First-principles data

Task: estimate the r2SCAN+rVV10 with independent particles and HSE06's gap result for SrCaTi2O6 in Pmc21 (gap: HSE06, wavelength: 589, thickness: 500).
Answer: spread of the absorption onset energy E_onset between polarisations 0.04 eV, α(589 nm) 0.00 per μm, maximum theoretical power conversion efficiency (PCE) of a solar absorber layer 500 nm thick 0.0 %, IPA optical dielectric constant 4.89 and V_d 20.5